Simulation summary

harmonic phonons in HSE06 (as a correction to r2SCAN's) gives Mg2Ge3O8 [C2/m] an rms vibrational amplitude of oxygen along a single axis at 298 K with the HSE06 hybrid functional of 0.068 Å and an average O phonon frequency (HSE06) of 512 cm⁻¹.